| compound | system | functional | remark | result |
|---|---|---|---|---|
| Hf(NEt2)4 adsorbed on Si0.5Ge0.5(100)-(2×1), with one H on each dimer atom | non-dissociative adsorption, θ = 0.41 nm⁻² | HSE06-D3//r2SCAN+rVV10 | not checked against measurements; one random arrangement of the alloy | adsorption energy (negative if bound) -0.98 eV |
| short-circuited Pd/o-Hf₀.₅Zr₀.₅O₂/Pd heterostructure (polar Pca2_1 phase, all layers (111)-oriented) | tFE = 6 cation layers, ordered alloy, Pd (FCC) strained to match the FE, single domain, abrupt metal/FE interfaces, P = 0 for cubic fluorite | PBEsol on r2SCAN+rVV10 geometries | the same calculation in HSE06 missed its lab check | electron barrier (interface that the polarization points away from) 2.08 eV; electron barrier (interface that the polarization points toward) 1.92 eV; hole barrier (interface that the polarization points away from) 1.95 eV; hole barrier (interface that the polarization points toward) 2.10 eV |
| Pd–Cs pair (neutral atoms, isolated) | lowest state found, referenced to the free atoms | scalar-relativistic CCSD(T) | not checked against measurements; less sure, as one determinant describes the pair poorly | interaction energy (0.7 Å apart) 1142.1 eV; interaction energy (0.8 Å apart) 706.3 eV |
| EtCp/Co(0001) | surface cell area 1.33 nm² | RPBE//rev-vdW-DF2 | not checked against measurements | mean formation energy per adsorbate (0.8 per nm², against CH4(g) and H2(g)) 7.96 eV; mean formation energy per adsorbate (1.5 per nm², against CH4(g) and H2(g)) 8.10 eV; mean formation energy per adsorbate (2.3 per nm², against CH4(g) and H2(g)) 8.15 eV; mean formation energy per adsorbate (3.0 per nm², against CH4(g) and H2(g)) 8.56 eV; mean formation energy per adsorbate (3.8 per nm², against CH4(g) and H2(g)) 8.99 eV |